Relaxed structures from a DFT study of these cases:
- tetrakis(dimethylamido)hafnium adsorbed on bare tetragonal W2N(001), of the β-Mo2N type
- the reaction Hf(NMe2)4 → C8H23HfN4* + H* (by C-H scission, on the surface's metal atoms; Hf(NMe2)4 = tetrakis(dimethylamido)hafnium) on bare tetragonal W2N(001), of the β-Mo2N type
- the reaction Hf(NMe2)4 → Hf(NMe2)3* + NMe2* (Hf(NMe2)4 = tetrakis(dimethylamido)hafnium) on bare tetragonal W2N(001), of the β-Mo2N type

They can include metastable forms and reference structures, such as a clean host or a free molecule. Learned potentials proposed many of the starting structures, and made any amorphous part.

A slab (C8H24HfN36W64), relaxed in r2SCAN+rVV10 with the first 48 atoms held:
133
Lattice="12.1025 0 0 0 12.1025 0 0 0 27.5" pbc="T T F"
W 3.026 0 6
W 9.077 0 6
W 0 3.026 6
W 6.051 3.026 6
W 3.026 6.051 6
W 9.077 6.051 6
W 0 9.077 6
W 6.051 9.077 6
N 4.538 1.513 6.143
N 10.59 1.513 6.143
N 1.513 4.538 6.143
N 7.564 4.538 6.143
N 4.538 7.564 6.143
N 10.59 7.564 6.143
N 1.513 10.59 6.143
N 7.564 10.59 6.143
W 0 0 6.286
W 6.051 0 6.286
W 3.026 3.026 6.286
W 9.077 3.026 6.286
W 0 6.051 6.286
W 6.051 6.051 6.286
W 3.026 9.077 6.286
W 9.077 9.077 6.286
W 1.513 1.513 7.96
W 7.564 1.513 7.96
W 4.538 4.538 7.96
W 10.59 4.538 7.96
W 1.513 7.564 7.96
W 7.564 7.564 7.96
W 4.538 10.59 7.96
W 10.59 10.59 7.96
N 3.026 0 8.103
N 9.077 0 8.103
N 0 3.026 8.103
N 6.051 3.026 8.103
N 3.026 6.051 8.103
N 9.077 6.051 8.103
N 0 9.077 8.103
N 6.051 9.077 8.103
W 4.538 1.513 8.246
W 10.59 1.513 8.246
W 1.513 4.538 8.246
W 7.564 4.538 8.246
W 4.538 7.564 8.246
W 10.59 7.564 8.246
W 1.513 10.59 8.246
W 7.564 10.59 8.246
N 7.56 1.513 10.036
N 4.537 4.533 10.037
W 0.016 0.003 10.148
W 6.071 0.028 10.096
N 1.531 1.521 10.067
W 3.053 3.043 10.087
W 9.05 3.006 10.11
N 10.581 4.531 10.071
W 6.03 6.023 10.117
W 12.093 6.054 10.139
N 1.515 7.57 10.078
N 7.557 7.555 10.072
W 3.027 9.091 10.146
W 9.081 9.069 10.137
N 4.547 10.607 10.067
N 10.597 10.594 10.078
W 12.097 3.018 10.327
W 6.084 3.058 10.349
W 3.036 6.065 10.35
W 9.105 6.079 10.331
W 6.047 9.073 10.327
W 12.1 9.074 10.345
W 3.001 12.077 10.337
W 9.089 0.008 10.351
W 1.491 4.515 11.942
W 7.543 10.564 11.945
W 4.528 1.507 12.034
W 10.61 1.532 11.969
W 4.554 7.589 11.969
W 10.58 7.556 11.975
W 1.503 10.578 11.973
W 1.43 1.46 12.075
W 7.514 4.485 12.063
W 10.636 4.583 12.075
W 1.522 7.545 12.079
W 7.607 7.605 12.075
W 4.491 10.513 12.074
W 10.572 10.597 12.08
W 7.57 1.568 12.165
N 2.977 3.037 12.199
N 9.144 3.044 12.248
W 4.604 4.558 12.165
N 6.06 12.05 12.213
N 6.073 6.125 12.258
N 0.01 6.077 12.379
N 2.983 9.055 12.384
N 9.102 9.085 12.379
N 12.076 12.058 12.386
N 4.376 1.368 14.268
N 7.698 1.405 14.322
H 2.312 4.338 14.329
N 4.432 4.678 14.323
H 7.361 11.388 14.343
H 2.324 0.887 14.433
Hf 5.969 2.945 14.389
H 2.681 2.63 14.487
H 3.924 11.414 14.467
H 5.659 11.797 14.514
H 9.731 1.973 14.604
H 4.988 6.713 14.614
H 8.586 3.3 14.726
H 6.321 5.574 14.742
C 4.686 0.042 14.817
C 3.037 1.661 14.794
H 2.82 5.956 14.794
H 8.983 11.9 14.791
C 7.92 0.065 14.877
C 3.088 4.893 14.872
C 8.72 2.236 14.97
C 5.256 5.702 14.978
H 4.634 0.043 15.914
H 7.628 0.019 15.936
H 3.017 1.608 15.891
H 3.035 4.593 15.928
H 8.693 2.102 16.055
H 5.115 5.672 16.062
H 7.804 4.717 16.275
N 6.277 3.266 16.419
H 4.784 1.906 17.009
C 7.217 4.183 17.026
C 5.503 2.603 17.443
H 6.706 4.94 17.642
H 7.926 3.66 17.688
H 6.142 2.028 18.133
H 4.934 3.321 18.058

A slab (C8H24HfN36W64), relaxed in r2SCAN+rVV10 with the first 48 atoms held:
133
Lattice="12.1025 0 0 0 12.1025 0 0 0 27.5" pbc="T T F"
W 3.026 0 6
W 9.077 0 6
W 0 3.026 6
W 6.051 3.026 6
W 3.026 6.051 6
W 9.077 6.051 6
W 0 9.077 6
W 6.051 9.077 6
N 4.538 1.513 6.143
N 10.59 1.513 6.143
N 1.513 4.538 6.143
N 7.564 4.538 6.143
N 4.538 7.564 6.143
N 10.59 7.564 6.143
N 1.513 10.59 6.143
N 7.564 10.59 6.143
W 0 0 6.286
W 6.051 0 6.286
W 3.026 3.026 6.286
W 9.077 3.026 6.286
W 0 6.051 6.286
W 6.051 6.051 6.286
W 3.026 9.077 6.286
W 9.077 9.077 6.286
W 1.513 1.513 7.96
W 7.564 1.513 7.96
W 4.538 4.538 7.96
W 10.59 4.538 7.96
W 1.513 7.564 7.96
W 7.564 7.564 7.96
W 4.538 10.59 7.96
W 10.59 10.59 7.96
N 3.026 0 8.103
N 9.077 0 8.103
N 0 3.026 8.103
N 6.051 3.026 8.103
N 3.026 6.051 8.103
N 9.077 6.051 8.103
N 0 9.077 8.103
N 6.051 9.077 8.103
W 4.538 1.513 8.246
W 10.59 1.513 8.246
W 1.513 4.538 8.246
W 7.564 4.538 8.246
W 4.538 7.564 8.246
W 10.59 7.564 8.246
W 1.513 10.59 8.246
W 7.564 10.59 8.246
N 10.583 4.536 10.039
N 7.563 7.558 10.037
N 1.521 1.519 10.079
N 7.573 1.531 10.066
W 3.043 3.028 10.149
W 9.092 3.048 10.073
N 4.557 4.548 10.067
W 12.074 6.029 10.125
W 6.075 6.068 10.079
N 1.504 7.557 10.073
W 9.055 9.049 10.121
W 3.019 9.082 10.137
N 4.544 10.599 10.079
N 10.583 10.582 10.073
W 0.005 12.095 10.137
W 6.055 0.018 10.15
W 6.022 2.996 10.336
W 3.021 6.046 10.328
W 9.115 6.09 10.349
W 0.028 9.105 10.332
W 3.019 12.096 10.345
W 9.07 12.097 10.328
W 0.013 3.037 10.35
W 6.061 9.089 10.35
W 10.565 1.495 11.94
W 4.519 7.542 11.942
W 4.523 1.499 11.974
W 7.56 4.532 12.024
W 1.539 4.552 11.971
W 1.502 10.579 11.975
W 7.579 10.612 11.971
W 7.505 1.431 12.076
W 1.489 1.518 12.08
W 4.459 4.483 12.075
W 10.541 7.517 12.064
W 1.554 7.603 12.075
W 4.542 10.568 12.08
W 10.629 10.632 12.075
N 9.089 2.981 12.183
W 10.618 4.614 12.165
N 6.004 6.062 12.192
W 7.632 7.585 12.164
N 0.079 6.078 12.273
N 9.1 9.151 12.267
N 0.021 0.008 12.377
N 2.998 2.978 12.386
N 3.032 9.099 12.377
N 6.003 12.073 12.387
H 10.391 2.311 14.32
N 7.401 4.365 14.254
N 10.717 4.432 14.321
H 5.335 7.361 14.328
N 7.456 7.688 14.32
H 6.934 2.305 14.379
H 5.34 3.909 14.4
Hf 8.982 5.956 14.389
H 8.675 2.68 14.481
H 5.725 5.646 14.493
H 0.635 5.029 14.635
H 8.057 9.708 14.629
H 12.003 2.828 14.8
C 7.695 3.022 14.768
C 6.065 4.665 14.781
H 11.571 6.334 14.761
H 9.36 8.54 14.751
H 5.854 8.974 14.804
C 10.938 3.089 14.87
C 6.115 7.909 14.874
C 11.719 5.269 14.993
C 8.296 8.689 14.987
H 7.614 2.984 15.862
H 10.627 3.033 15.922
H 6.039 4.588 15.876
H 6.064 7.6 15.927
H 11.68 5.12 16.075
H 8.151 8.652 16.07
N 9.243 6.211 16.438
H 10.716 7.724 16.355
H 7.841 4.741 16.984
C 10.152 7.134 17.082
C 8.535 5.447 17.44
H 10.885 6.608 17.715
H 9.619 7.842 17.737
H 9.224 4.867 18.078
H 7.95 6.096 18.113

A slab (C8H24HfN36W64), relaxed in r2SCAN+rVV10 with the first 48 atoms held:
133
Lattice="12.1025 0 0 0 12.1025 0 0 0 27.5" pbc="T T F"
W 3.026 0 6
W 9.077 0 6
W 0 3.026 6
W 6.051 3.026 6
W 3.026 6.051 6
W 9.077 6.051 6
W 0 9.077 6
W 6.051 9.077 6
N 4.538 1.513 6.143
N 10.59 1.513 6.143
N 1.513 4.538 6.143
N 7.564 4.538 6.143
N 4.538 7.564 6.143
N 10.59 7.564 6.143
N 1.513 10.59 6.143
N 7.564 10.59 6.143
W 0 0 6.286
W 6.051 0 6.286
W 3.026 3.026 6.286
W 9.077 3.026 6.286
W 0 6.051 6.286
W 6.051 6.051 6.286
W 3.026 9.077 6.286
W 9.077 9.077 6.286
W 1.513 1.513 7.96
W 7.564 1.513 7.96
W 4.538 4.538 7.96
W 10.59 4.538 7.96
W 1.513 7.564 7.96
W 7.564 7.564 7.96
W 4.538 10.59 7.96
W 10.59 10.59 7.96
N 3.026 0 8.103
N 9.077 0 8.103
N 0 3.026 8.103
N 6.051 3.026 8.103
N 3.026 6.051 8.103
N 9.077 6.051 8.103
N 0 9.077 8.103
N 6.051 9.077 8.103
W 4.538 1.513 8.246
W 10.59 1.513 8.246
W 1.513 4.538 8.246
W 7.564 4.538 8.246
W 4.538 7.564 8.246
W 10.59 7.564 8.246
W 1.513 10.59 8.246
W 7.564 10.59 8.246
W 12.093 0.005 9.994
N 1.508 1.493 10.056
N 7.551 1.501 10.076
W 9.075 3.029 10.124
N 4.527 4.531 10.078
N 10.604 4.55 10.078
W 6.063 6.037 10.125
N 1.524 7.581 10.051
N 7.573 7.576 10.074
W 3.011 9.09 10.09
W 9.103 9.083 10.147
N 4.519 10.581 10.054
N 10.611 10.594 10.058
W 3.015 3 10.154
W 0.032 6.087 10.163
W 6.014 12.071 10.158
W 0.018 3.04 10.328
W 6.059 3.018 10.333
W 9.081 6.041 10.33
W 9.066 12.094 10.321
W 3.078 0.017 10.372
W 3.021 6.061 10.361
W 12.094 9.031 10.368
W 6.045 9.079 10.356
W 10.595 1.51 11.935
W 4.574 7.522 11.938
W 4.579 1.541 11.983
W 1.508 4.528 11.971
W 7.578 4.525 11.967
W 10.563 7.537 11.979
W 7.583 10.6 11.965
N 12.043 0.045 12.1
W 7.612 1.523 12.076
W 1.564 1.59 12.079
W 4.585 4.537 12.075
W 10.571 4.498 12.077
W 7.561 7.517 12.07
W 10.498 10.53 12.066
W 1.437 10.683 12.068
W 1.439 7.507 12.182
N 3.14 8.964 12.24
W 4.615 10.644 12.18
N 6.11 0.044 12.356
N 9.076 3.026 12.355
N 3.071 3.068 12.376
N 6.091 6.011 12.374
N 12.056 5.996 12.361
N 9.027 9.027 12.373
H 0.936 1.113 14.118
H 11.424 10.016 14.272
N 1.142 11.085 14.282
H 2.629 0.478 14.393
N 1.708 7.452 14.368
Hf 2.592 9.512 14.427
N 4.673 10.294 14.354
H 2.038 5.357 14.53
H 3.511 6.326 14.473
H 5.322 8.262 14.457
H 6.619 9.447 14.533
H 11.253 11.782 14.517
C 1.579 0.331 14.632
H 4.45 0.267 14.771
H 11.857 8.187 14.763
C 11.866 10.904 14.756
C 2.49 6.31 14.865
C 5.584 9.253 14.859
H 12.044 6.451 14.976
C 0.437 7.418 15.122
H 6.049 11.723 15.087
C 4.978 11.496 15.154
H 1.422 0.571 15.69
H 11.809 10.737 15.837
H 2.513 6.293 15.96
H 5.561 9.213 15.954
H 0.616 7.57 16.193
H 4.709 11.34 16.205
H 3.801 7.927 16.516
N 2.507 9.606 16.51
H 1.297 11.246 17.038
C 3.275 8.592 17.207
C 1.887 10.457 17.498
H 2.638 7.956 17.844
H 4.04 9.035 17.867
H 2.635 10.941 18.147
H 1.218 9.887 18.165

A slab (C8H24HfN36W64), relaxed in r2SCAN+rVV10 with the first 48 atoms held:
133
Lattice="12.1025 0 0 0 12.1025 0 0 0 27.5" pbc="T T F"
W 3.026 0 6
W 9.077 0 6
W 0 3.026 6
W 6.051 3.026 6
W 3.026 6.051 6
W 9.077 6.051 6
W 0 9.077 6
W 6.051 9.077 6
N 4.538 1.513 6.143
N 10.59 1.513 6.143
N 1.513 4.538 6.143
N 7.564 4.538 6.143
N 4.538 7.564 6.143
N 10.59 7.564 6.143
N 1.513 10.59 6.143
N 7.564 10.59 6.143
W 0 0 6.286
W 6.051 0 6.286
W 3.026 3.026 6.286
W 9.077 3.026 6.286
W 0 6.051 6.286
W 6.051 6.051 6.286
W 3.026 9.077 6.286
W 9.077 9.077 6.286
W 1.513 1.513 7.96
W 7.564 1.513 7.96
W 4.538 4.538 7.96
W 10.59 4.538 7.96
W 1.513 7.564 7.96
W 7.564 7.564 7.96
W 4.538 10.59 7.96
W 10.59 10.59 7.96
N 3.026 0 8.103
N 9.077 0 8.103
N 0 3.026 8.103
N 6.051 3.026 8.103
N 3.026 6.051 8.103
N 9.077 6.051 8.103
N 0 9.077 8.103
N 6.051 9.077 8.103
W 4.538 1.513 8.246
W 10.59 1.513 8.246
W 1.513 4.538 8.246
W 7.564 4.538 8.246
W 4.538 7.564 8.246
W 10.59 7.564 8.246
W 1.513 10.59 8.246
W 7.564 10.59 8.246
W 6.026 12.088 10.045
W 0.012 0.01 10.058
N 1.508 1.506 10.051
N 7.543 1.504 10.062
W 2.991 2.994 10.138
N 4.528 4.525 10.068
N 10.581 4.528 10.081
W 6.056 6.047 10.137
W 12.095 6.052 10.131
N 1.52 7.574 10.073
N 7.565 7.567 10.077
W 3.05 9.112 10.147
W 9.092 9.077 10.138
N 4.55 10.599 10.057
N 10.597 10.6 10.066
W 9.06 3.016 10.159
W 9.084 0.018 10.325
W 6.093 3.069 10.33
W 3.025 6.053 10.325
W 9.079 6.056 10.343
W 12.074 9.048 10.328
W 2.987 12.062 10.347
W 0.005 3.03 10.359
W 6.023 9.063 10.358
W 7.577 10.624 11.929
W 4.597 1.516 12.014
W 10.6 1.48 11.965
W 1.523 4.583 11.957
W 7.574 4.568 11.97
W 4.535 7.526 11.971
W 10.601 7.571 11.973
W 1.512 10.641 12.021
W 7.665 1.589 12.078
W 10.612 4.542 12.081
W 4.572 4.597 12.07
W 1.472 7.536 12.071
W 7.555 7.591 12.078
W 10.508 10.524 12.073
N 6.103 12.077 12.149
W 1.59 1.478 12.183
W 4.376 10.547 12.189
N 12.071 12.092 12.167
N 3.023 3.125 12.275
N 2.972 8.985 12.31
N 9.13 3.082 12.387
N 6.088 6.068 12.374
N 12.076 6.058 12.377
N 9.053 9.045 12.385
H 7.014 2.222 14.133
N 4.953 1.744 14.212
Hf 3.299 0.329 14.427
H 6.647 0.463 14.384
H 11.349 1.049 14.401
N 1.337 1.486 14.381
H 5.279 3.833 14.405
N 4.429 10.484 14.393
H 1.816 3.568 14.492
H 6.553 10.677 14.478
C 6.328 1.471 14.62
H 3.587 3.322 14.614
H 5.943 9.034 14.643
H 0.299 11.744 14.625
C 4.613 3.04 14.813
H 0.128 3.175 14.778
H 3.551 8.576 14.787
H 2.419 9.916 14.815
C 0.195 0.702 14.867
C 5.744 10.081 14.913
C 1.157 2.832 14.958
C 3.449 9.63 15.085
H 6.474 1.644 15.692
H 0.062 0.819 15.945
H 4.764 3.013 15.899
H 1.346 2.838 16.038
H 5.794 10.169 16.004
H 3.571 9.712 16.169
N 3.341 0.451 16.516
H 5.401 12.078 16.5
H 1.39 0.984 17.115
C 4.595 0.188 17.198
C 2.366 0.769 17.536
H 4.906 1.051 17.811
H 4.517 11.432 17.884
H 2.676 1.645 18.13
H 2.243 12.039 18.247

A slab (C8H24HfN36W64), relaxed in r2SCAN+rVV10 with the first 48 atoms held:
133
Lattice="12.1025 0 0 0 12.1025 0 0 0 27.5" pbc="T T F"
W 3.026 0 6
W 9.077 0 6
W 0 3.026 6
W 6.051 3.026 6
W 3.026 6.051 6
W 9.077 6.051 6
W 0 9.077 6
W 6.051 9.077 6
N 4.538 1.513 6.143
N 10.59 1.513 6.143
N 1.513 4.538 6.143
N 7.564 4.538 6.143
N 4.538 7.564 6.143
N 10.59 7.564 6.143
N 1.513 10.59 6.143
N 7.564 10.59 6.143
W 0 0 6.286
W 6.051 0 6.286
W 3.026 3.026 6.286
W 9.077 3.026 6.286
W 0 6.051 6.286
W 6.051 6.051 6.286
W 3.026 9.077 6.286
W 9.077 9.077 6.286
W 1.513 1.513 7.96
W 7.564 1.513 7.96
W 4.538 4.538 7.96
W 10.59 4.538 7.96
W 1.513 7.564 7.96
W 7.564 7.564 7.96
W 4.538 10.59 7.96
W 10.59 10.59 7.96
N 3.026 0 8.103
N 9.077 0 8.103
N 0 3.026 8.103
N 6.051 3.026 8.103
N 3.026 6.051 8.103
N 9.077 6.051 8.103
N 0 9.077 8.103
N 6.051 9.077 8.103
W 4.538 1.513 8.246
W 10.59 1.513 8.246
W 1.513 4.538 8.246
W 7.564 4.538 8.246
W 4.538 7.564 8.246
W 10.59 7.564 8.246
W 1.513 10.59 8.246
W 7.564 10.59 8.246
N 1.513 1.502 10.063
N 7.547 1.493 10.054
W 3.037 3.019 10.131
W 9.066 3.008 10.089
N 4.545 4.524 10.068
N 10.579 4.52 10.068
W 6.048 6.049 10.127
W 0.004 6.055 10.126
N 1.522 7.573 10.082
N 7.557 7.567 10.067
W 3.037 9.083 10.126
W 9.071 9.093 10.141
N 4.566 10.612 10.056
N 10.577 10.6 10.072
W 12.1 12.101 10.138
W 6.071 0.001 10.175
W 0.033 3.047 10.328
W 3.022 6.04 10.334
W 9.113 6.082 10.319
W 6.051 9.072 10.343
W 12.093 9.065 10.338
W 3.018 12.089 10.343
W 9.06 0.011 10.375
W 6.072 3.007 10.364
W 10.636 1.525 11.949
W 7.573 4.595 11.936
W 4.527 7.525 11.949
W 1.517 4.53 11.98
W 10.583 7.562 11.983
W 1.475 10.576 11.963
W 1.505 1.517 12.069
W 4.519 1.508 12.067
W 4.561 4.555 12.068
W 10.668 4.616 12.069
W 1.509 7.54 12.086
W 7.594 7.528 12.067
W 4.403 10.458 12.056
W 7.518 10.559 12.079
W 10.614 10.573 12.074
W 7.712 1.656 12.176
N 9.173 3.145 12.225
N 3.012 3.056 12.307
N 9.099 9.055 12.324
N 5.954 12.02 12.297
N 0.031 6.08 12.365
N 6.052 6.067 12.358
N 2.956 9.003 12.385
N 0.01 12.096 12.358
H 10.225 1.935 14.202
N 4.43 1.407 14.291
N 7.181 10.474 14.281
H 9.562 0.277 14.406
Hf 6.454 0.45 14.439
H 2.312 1.265 14.447
N 8.105 1.813 14.401
H 6.059 8.661 14.428
H 5.07 10.12 14.408
H 5.234 3.36 14.477
H 3.162 11.815 14.511
H 7.101 3.668 14.607
C 9.444 1.313 14.714
H 8.86 3.772 14.69
H 9.254 10.507 14.73
C 3.229 0.756 14.823
C 6.036 9.704 14.777
H 3.516 3.234 14.868
C 4.483 2.725 14.956
C 7.995 3.164 14.978
H 8.47 8.965 15.022
C 8.332 10.051 15.093
H 9.69 1.406 15.78
H 3.188 0.829 15.915
H 5.996 9.725 15.872
H 4.734 2.618 16.019
H 7.949 3.131 16.072
H 8.183 10.325 16.145
N 6.392 0.396 16.534
H 4.568 11.419 16.547
H 8.213 1.314 17.066
C 5.293 11.86 17.234
C 7.344 0.85 17.525
H 4.746 0.468 17.876
H 5.646 11.051 17.893
H 7.706 0.02 18.153
H 6.896 1.587 18.213

A slab (C8H24HfN36W64), relaxed in r2SCAN+rVV10 with the first 48 atoms held:
133
Lattice="12.1025 0 0 0 12.1025 0 0 0 27.5" pbc="T T F"
W 3.026 0 6
W 9.077 0 6
W 0 3.026 6
W 6.051 3.026 6
W 3.026 6.051 6
W 9.077 6.051 6
W 0 9.077 6
W 6.051 9.077 6
N 4.538 1.513 6.143
N 10.59 1.513 6.143
N 1.513 4.538 6.143
N 7.564 4.538 6.143
N 4.538 7.564 6.143
N 10.59 7.564 6.143
N 1.513 10.59 6.143
N 7.564 10.59 6.143
W 0 0 6.286
W 6.051 0 6.286
W 3.026 3.026 6.286
W 9.077 3.026 6.286
W 0 6.051 6.286
W 6.051 6.051 6.286
W 3.026 9.077 6.286
W 9.077 9.077 6.286
W 1.513 1.513 7.96
W 7.564 1.513 7.96
W 4.538 4.538 7.96
W 10.59 4.538 7.96
W 1.513 7.564 7.96
W 7.564 7.564 7.96
W 4.538 10.59 7.96
W 10.59 10.59 7.96
N 3.026 0 8.103
N 9.077 0 8.103
N 0 3.026 8.103
N 6.051 3.026 8.103
N 3.026 6.051 8.103
N 9.077 6.051 8.103
N 0 9.077 8.103
N 6.051 9.077 8.103
W 4.538 1.513 8.246
W 10.59 1.513 8.246
W 1.513 4.538 8.246
W 7.564 4.538 8.246
W 4.538 7.564 8.246
W 10.59 7.564 8.246
W 1.513 10.59 8.246
W 7.564 10.59 8.246
W 9.067 3.03 9.992
W 6.078 0.006 10.147
W 12.09 0.014 10.096
N 1.493 1.505 10.053
N 7.586 1.517 10.058
N 4.526 4.527 10.075
N 10.584 4.519 10.056
W 6.049 6.055 10.124
N 1.5 7.557 10.078
N 7.577 7.577 10.078
W 3.039 9.062 10.124
N 4.548 10.601 10.075
N 10.602 10.606 10.05
W 2.988 2.995 10.157
W 12.092 6.025 10.154
W 9.109 9.112 10.162
W 6.04 3.018 10.322
W 3.034 6.044 10.331
W 9.095 6.067 10.327
W 6.056 9.068 10.331
W 3.021 0.002 10.355
W 0.052 3.043 10.374
W 12.098 9.086 10.362
W 9.07 12.058 10.367
W 7.569 4.535 11.934
W 1.553 10.544 11.937
W 4.555 1.525 11.965
W 1.555 4.565 11.983
W 4.552 7.552 11.967
W 10.583 7.556 11.971
W 7.539 10.562 11.978
W 7.471 1.452 12.067
W 10.51 1.611 12.068
N 9.016 3.072 12.1
W 4.584 4.551 12.076
W 10.641 4.622 12.079
W 7.545 7.523 12.077
W 1.56 7.56 12.075
W 4.536 10.547 12.071
W 1.585 1.56 12.18
W 10.516 10.54 12.182
N 0.118 11.983 12.248
N 3.081 3.067 12.353
N 0.047 6.095 12.377
N 6.05 6.052 12.355
N 3.067 9.036 12.375
N 9.032 9.023 12.359
N 6.001 12.054 12.374
H 10.029 4.154 14.112
H 8.386 0.973 14.275
N 10.22 2.021 14.284
Hf 11.662 0.441 14.427
N 1.642 1.21 14.354
H 11.72 3.504 14.387
N 10.777 10.483 14.368
H 3.569 0.32 14.532
H 8.237 2.739 14.533
H 11.084 8.385 14.53
H 0.465 9.339 14.473
H 2.247 11.267 14.459
C 10.668 3.367 14.627
C 8.841 1.853 14.763
H 1.446 3.286 14.777
H 8.835 11.245 14.765
C 2.53 0.151 14.86
C 11.547 9.333 14.865
H 8.993 9.504 14.961
H 3.038 2.62 15.084
C 9.503 10.461 15.118
C 1.965 2.405 15.155
H 10.513 3.616 15.683
H 8.788 1.678 15.843
H 2.506 0.111 15.954
H 11.569 9.314 15.96
H 1.698 2.251 16.207
H 9.681 10.6 16.191
N 11.577 0.533 16.512
H 0.744 10.938 16.53
H 10.39 2.193 17.031
C 0.225 11.613 17.216
C 10.967 1.397 17.495
H 11.678 10.989 17.853
H 0.992 12.048 17.878
H 11.721 1.872 18.145
H 10.288 0.84 18.162

A slab (C8H24HfN36W64, net moment 0.2 μB), relaxed in r2SCAN+rVV10 with the first 48 atoms held:
133
Lattice="12.1025 0 0 0 12.1025 0 0 0 27.5" pbc="T T F"
W 3.026 0 6
W 9.077 0 6
W 0 3.026 6
W 6.051 3.026 6
W 3.026 6.051 6
W 9.077 6.051 6
W 0 9.077 6
W 6.051 9.077 6
N 4.538 1.513 6.143
N 10.59 1.513 6.143
N 1.513 4.538 6.143
N 7.564 4.538 6.143
N 4.538 7.564 6.143
N 10.59 7.564 6.143
N 1.513 10.59 6.143
N 7.564 10.59 6.143
W 0 0 6.286
W 6.051 0 6.286
W 3.026 3.026 6.286
W 9.077 3.026 6.286
W 0 6.051 6.286
W 6.051 6.051 6.286
W 3.026 9.077 6.286
W 9.077 9.077 6.286
W 1.513 1.513 7.96
W 7.564 1.513 7.96
W 4.538 4.538 7.96
W 10.59 4.538 7.96
W 1.513 7.564 7.96
W 7.564 7.564 7.96
W 4.538 10.59 7.96
W 10.59 10.59 7.96
N 3.026 0 8.103
N 9.077 0 8.103
N 0 3.026 8.103
N 6.051 3.026 8.103
N 3.026 6.051 8.103
N 9.077 6.051 8.103
N 0 9.077 8.103
N 6.051 9.077 8.103
W 4.538 1.513 8.246
W 10.59 1.513 8.246
W 1.513 4.538 8.246
W 7.564 4.538 8.246
W 4.538 7.564 8.246
W 10.59 7.564 8.246
W 1.513 10.59 8.246
W 7.564 10.59 8.246
W 12.094 0.016 9.936
N 4.519 10.583 10.047
N 1.501 1.51 10.059
N 7.551 1.502 10.07
W 9.058 3.05 10.106
N 4.535 4.543 10.075
N 10.6 4.546 10.074
W 6.066 6.045 10.114
N 1.523 7.574 10.054
N 7.579 7.583 10.075
W 3.025 9.081 10.068
N 10.61 10.609 10.056
W 3.012 3.003 10.159
W 0.03 6.074 10.168
W 9.1 9.083 10.153
W 6.02 12.071 10.157
W 0.043 3.037 10.345
W 6.064 3.03 10.326
W 9.074 6.038 10.333
W 9.05 12.072 10.319
W 3.084 0.041 10.369
W 3.005 6.047 10.363
W 12.07 9.004 10.354
W 6.046 9.088 10.355
W 4.556 7.546 11.948
N 12.047 0.033 12.004
W 4.584 1.549 11.979
W 10.58 1.493 11.956
W 1.523 4.51 11.982
W 7.567 4.536 11.975
W 10.561 7.532 11.984
W 7.585 10.593 11.965
W 1.438 10.664 11.984
W 7.597 1.535 12.062
W 4.566 4.527 12.069
W 10.574 4.519 12.069
W 7.545 7.52 12.07
W 10.53 10.494 12.067
W 1.628 1.511 12.168
W 1.426 7.505 12.181
N 3.093 9.014 12.211
W 4.634 10.659 12.169
N 9.053 3.061 12.311
N 6.119 0.055 12.363
N 3.068 3.05 12.417
N 6.057 6.017 12.359
N 12.063 5.988 12.382
N 9.023 9.016 12.386
H 10.606 1.463 13.691
N 1.222 11.221 14.125
H 11.174 11.342 14.085
C 1.5 0.604 14.203
N 4.667 10.382 14.342
N 1.697 7.542 14.371
Hf 2.586 9.626 14.414
H 3.626 6.649 14.533
H 5.487 8.426 14.505
H 2.287 5.504 14.56
H 4.221 0.327 14.679
H 0.665 1.066 14.74
H 11.729 7.941 14.659
H 6.663 9.728 14.676
H 11.875 9.802 14.729
C 12.011 10.881 14.675
H 2.393 0.767 14.812
C 2.604 6.505 14.9
C 5.63 9.43 14.92
H 5.896 11.975 14.996
H 0.125 6.31 15.078
C 0.432 7.361 15.115
C 4.856 11.642 15.088
H 11.871 11.299 15.677
H 2.601 6.502 15.995
H 5.531 9.396 16.012
H 4.615 11.504 16.148
H 0.546 7.662 16.163
N 2.482 9.855 16.47
H 3.666 8.119 16.723
H 1.575 11.742 16.688
C 3.145 8.879 17.312
C 1.958 10.923 17.295
H 2.44 8.351 17.976
H 3.9 9.351 17.961
H 1.148 10.573 17.955
H 2.739 11.337 17.952
